Simulation summary

Ge₆AsTe₆Br₃ in R3m (carriers: electrons) was studied in HSE06 with spin-orbit coupling where it matters, at 300 K, where its density of states effective mass for electrons m_de with the HSE06 hybrid functional equals 0.73 m_0.